{"compound": "cubic antiperovskite Mn3InN", "method": "r²SCAN", "formation energy from the elements [eV/atom]": -0.34}
{"compound": "Rb3MnF7", "space_group": "P4/mbm", "method": "HSE06 with independent particles, at long wavelengths", "static birefringence Δn (HSE06, IPA)": 0.006, "HSE06 independent-particle refractive index in the long-wavelength limit": 1.50}